Computed values

Within DFT-PBE, P replacing S (next to 1 Mo and 2 Ta) in a sheet of TaMoS4 (dopant: P, 6.25%) is found to have a density of states within about 0.4 eV of the Fermi level of 0.491 states/eV per atom. A freestanding sheet of SnSb2Te4 (R-3m, No. 166) (1-layer) was studied in LAK, where its electron affinity equals 4.00 eV.